Simulation summary

* Sr₂Au₃AlPb₄ in P4̄m2: vdW-DF3-opt1 atomic volume 26.7 Å³ per atom
* Si₅GeC₄ in Imm2, -1% uniaxial deformation along [100]: PBEsol atomic volume 11.7 Å³ per atom
* Ga₂S₃ (gallium(III) sulfide) in Cm, +0.8% uniaxial deformation along [001]: GLLB-SC me* 0.38 m_e
* ZnSe₂ (zinc diselenide) in Fm3̄m: SevenNet-l3i5 (machine-learned potential) atomic volume 20.9 Å³ per atom
* Rb2MnI6 in Fm-3m: SevenNet-l3i5 (machine-learned potential) formation energy from the elements -0.96 eV per atom
* CsKInBi in R3m: HSE06 me* 0.42 m_e
* NaAl₂S₃I in Cm: HSE06 average Na-site bond length (4 nearest neighbors) 2.901 Å
* Fe3Co2Ni in P-3m1: EAM (force field) single-crystal elastic constant C44 52.89 GPa, Voigt-Reuss-Hill Poisson ratio ν_VRH 0.342, longitudinal sound speed in the polycrystalline material 5.437 km/s, isotropic aggregate VS 2.665 km/s, θD from the mean sound velocity 395.7 K